With BEEF-vdW, we obtain for Na$_2$HgBr$_2$Cl$_2$ (Cmmm) (remark: doubtful: the cell and its end members may not have kept one structure) a mixing energy relative to Na$_2$HgBr$_4$ and Na$_2$HgCl$_4$ in the Cmmm structure of -16.08 meV per atom.
Calculations on Na$_2$HgBr$_3$Cl (Amm2) with DFT-LDA (remark: doubtful: it includes the strain energy of another functional's geometry) yield a mixing energy relative to Na$_2$HgBr$_4$ and Na$_2$HgCl$_4$ in the Cmmm structure of 6.223 meV per atom.